DFT results

RhPt2Cu (P4/mmm) by r²SCAN => zz component of the Pt electric-field-gradient tensor in its principal axis system -2.94 ×10²¹ V/m², quadrupole asymmetry parameter for platinum 0.84
amorphous Ga9Se82S9 by r2SCAN with HSE06's shift => computed optical gap E_opt from Tauc extrapolation 1.490 eV
La3Au2Al4 (C2/m), 197Au Mössbauer resonance by r²SCAN => gold quadrupole splitting Δ 1.01 mm/s, zz component of the Au electric-field-gradient tensor in its principal axis system 8.31 ×10²¹ V/m², quadrupole asymmetry parameter for gold 0.98
YIr4Zn8 (I4/mmm), 193Ir Mössbauer resonance by r²SCAN => iridium quadrupole splitting Δ -4.39 mm/s, zz component of the Ir electric-field-gradient tensor in its principal axis system -28.5 ×10²¹ V/m², quadrupole asymmetry parameter for iridium 0.06
BaGeSi3O9 (P-6c2), Sb on Ge's site, in the growth that favours it most by r2SCAN with HSE06 band edges => defect formation energy at mid-gap 0.01 eV
Cs2Pr2NpSe6 (C2/m) by r2SCAN+rVV10 => abs(ms) on Np (SOC, no 4f moments) 2.88 Bohr magnetons
zinc monoxide, C_Zn, at the chemical potential limit most favorable to the defect by r2SCAN with HSE06 band edges (remark: further charges may be stable) => defect formation energy at mid-gap 1.43 eV
3R-gallium monoselenide, V_Se, 3a (0, 0, 0.48) by r2SCAN+rVV10 with HSE06 band edges (remark: further charges may be stable) => (0/1-) defect level above the top of the valence band 1.06 eV, (0/1-) defect level below the bottom of the conduction band 0.78 eV, (1-/2-) defect level above the top of the valence band 1.35 eV, (1-/2-) defect level below the bottom of the conduction band 0.49 eV